First-principles data

Sn2As2Te5 [P-3m1], P substitutional on As (P_{As}), 12.5% P by r2SCAN+rVV10 -> computed E_LUMO − E_HOMO 0.142 eV
Al8P7As [Amm2], neutral As self-interstitial (As_{i}), 32-atom cell by HSE06 hybrid DFT -> computed E_LUMO − E_HOMO 0.000 eV
Ga3Al3N2P4 [Pm], Pb substituting for Ga (next to 3 N), 1 in 6 by revTPSS -> computed E_LUMO − E_HOMO 0.000 eV
CoI2O6 [P2_1], N substitutional on O (N_{O}) (site 1 of 6), 1 in 24 by HSE06 hybrid DFT -> computed E_LUMO − E_HOMO 2.348 eV, total magnetization of the cell 13 μ_B, largest atomic spin magnetic moment 2.883 μ_B
MgHg6Te7 [Cm], neutral Te self-interstitial (Te_{i}), 42-atom cell by r2SCAN meta-GGA -> computed E_LUMO − E_HOMO 0.000 eV
Hf4SSe7 [Pm], Nb substituting for Hf (site 3 of 4), 1 in 8 by HISS -> computed E_LUMO − E_HOMO 0.000 eV
HgZn3Se2Te2 [R3m], As substituting for Se (next to 1 Hg and 3 Zn), 25% As by r2SCAN+rVV10 -> computed E_LUMO − E_HOMO 0.000 eV
TaNbAsP [P1], Mo substitutional on Nb (Mo_{Nb}) (next to 2 As and 4 P), 1 in 12 by HSE06 hybrid DFT -> computed E_LUMO − E_HOMO 0.000 eV
FeAlO4 [I41md], neutral Al vacancy, 36-atom cell by r2SCAN+rVV10 (remark: not the ground state; doubtful: the moment doesn't fit the electron count, so bands are partly filled on this k-mesh) -> computed E_LUMO − E_HOMO 0.000 eV
La2CoAlO6 [R-3], Mg substitutional on Co (Mg_{Co}), 1 in 4 by HSE06 hybrid DFT -> computed E_LUMO − E_HOMO 0.000 eV, total magnetization of the cell 1 μ_B, largest atomic spin magnetic moment 0.045 μ_B
HgGeSb2 [I-42d], Si substitutional on Ge (Si_{Ge}), 1 in 10 by BLYP -> computed E_LUMO − E_HOMO 0.000 eV
Ta2Nb4As3P3 [C2], Sb substitutional on P (Sb_{P}) (next to 3 Nb and 3 Ta), 1 in 9 by rev-vdW-DF2 -> computed E_LUMO − E_HOMO 0.000 eV
Nb2CuAl3 [R-3m], Si substituting for Al, 1 in 12 by DFT-LDA -> computed E_LUMO − E_HOMO 0.000 eV
Mg3Nb6O11 [P-3m1], P substitutional on O (P_{O}) (next to 1 Mg and 3 Nb), 1 in 22 by DFT (PBEsol) -> computed E_LUMO − E_HOMO 0.000 eV
YGaAl2N4 [Pm], neutral vacant N site (Va_{N}) (next to 3 Al), 32-atom cell by DD-r2SCANH -> computed E_LUMO − E_HOMO 1.719 eV, total magnetization of the cell 1 μ_B, largest atomic spin magnetic moment 0.071 μ_B
PbCO2Cl [C2/m], Te substitutional on Cl (Te_{Cl}), 1 in 8 by DD-RSH-CAM -> computed E_LUMO − E_HOMO 2.116 eV, total magnetization of the cell 1 μ_B, largest atomic spin magnetic moment 0.652 μ_B